Simulation summary

Compound  Space group  Functional  Result
intermetallic BaInBi2  #15  r2SCAN+rVV10  barium 5d density of states at the Fermi energy per eV per barium atom 0.28; indium 5s density of states at the Fermi energy per eV per indium atom 0.076; indium 5p density of states at the Fermi energy per eV per indium atom 0.15; bismuth 6s density of states at the Fermi energy per eV per bismuth atom 0.029; bismuth 6p density of states at the Fermi energy per eV per bismuth atom 0.39
Sc6In2BO  #225  r2SCAN  interband imaginary permittivity ε″ at 0.5 eV 0.00; interband imaginary permittivity ε″ at 0.75 eV 0.90; interband imaginary permittivity ε″ at 1 eV 22; interband imaginary permittivity ε″ at 1.25 eV 25; interband imaginary permittivity ε″ at 1.5 eV 23; interband imaginary permittivity ε″ at 2 eV 17
intermetallic Ta3Rh  #123  r2SCAN  400–700 nm absorption cross section per volume of a sphere in water in the small-particle limit 14 μm²/μm³; 700–1350 nm absorption cross section per volume of a sphere in water in the small-particle limit 3.5 μm²/μm³
barium gold germanide BaAuGe  #198  r2SCAN  dip position in the reflection spectrum 480 nm; reflectivity at the bottom of the spectral dip 34 %
intermetallic YPdPtSn  #216  r2SCAN  bare plasma frequency ωpl 5.27 eV; Fermi-surface rms average of vF 6.89 ×10⁵ m/s; interconnect figure of merit ρλ 12.9 ×10⁻¹⁶ Ω m²
intermetallic Ca2Pt3ZnAl4  #115  r2SCAN  abs(CQ) for Zn 1.04 MHz; highest NQR transition frequency for Zn 0.313 MHz
intermetallic Ca2Pt2Ga  #71  r2SCAN  density of states at the Fermi level 0.40 per eV per atom
cesium lanthanum titanium sulfide CsLaTiS4  #11  r2SCAN+rVV10  abs(CQ) for La 50.0 MHz; highest NQR transition frequency for La 10.4 MHz; Vzz(Ti) -3.22 ×10²¹ V/m²; EFG asymmetry (Ti) 0.31; abs(CQ) for Ti 19.2 MHz; highest NQR transition frequency for Ti 4.08 MHz